Calculated properties

r²SCAN run on w-aluminum nitride, N-N pair (N_i–N_i), charge +1, C1 symmetry, local vibrational mode: the highest of 3, shared by the defect's N and N finished: harmonic isotopic shift on replacing both ¹⁴N atoms of the defect with ¹⁵N = -37.9 cm⁻¹
r²SCAN run on cubic diamond (carbon), C-S pair (C_i–S_C), charge +2, C1 symmetry, local vibrational mode: the highest of 3 found about its light atoms, mainly a stretch of C-C finished: ¹²C→¹³C isotope shift of the harmonic frequency for the defect's C atom = -36.7 cm⁻¹, harmonic isotopic shift Δν relative to ¹²C on ¹³C labeling of a single site 1.30 Å from the C of the defect = -33.0 cm⁻¹